DFT results

| formula | theory | remark | calculated Tauc bandgap E_g [eV] |
|---|---|---|---|
| InGeTe glass (atomic ratio In:Ge:Te = 19:24:57) | r2SCAN with HSE06's shift | a learned potential made the glass; this method failed a lab check: Tauc gap, between like materials | 0.508 |
| amorphous Ge40Se40S20 | r2SCAN with HSE06's shift | a learned potential made the glass; this method failed a lab check: Tauc gap, between like materials | 1.42 |